First-principles data

Sb₂AsSe (Cm) was studied in r2SCAN+rVV10, where its formation energy equals -0.01 eV per atom.

Within DFT (r2SCAN), Zn₃SeS₂ (Imm2) is found to have a formation energy of -0.93 eV per atom.

Within r2SCANh, Nb₇Ga₈PO₃₂ (Cm) is found to have a formation energy of -2.49 eV per atom.

Within hybrid DFT (HSE06), perovskite GaYO₃ is found to have a formation energy of -2.84 eV per atom.

Within DFT (r2SCAN), Au₂CuPd₈ (C2/m) is found to have a formation energy of -0.05 eV per atom.

IrFeMg (P4/nmm) was studied in DFT (r2SCAN), where its formation energy equals -0.25 eV per atom.

Within r2SCAN+rVV10, Hf5Al3C (P63/mcm) is found to have a formation energy of -0.53 eV per atom.

Within r2SCAN+U, CuCdF4 (I4/mcm) is found to have a formation energy of -2.20 eV per atom.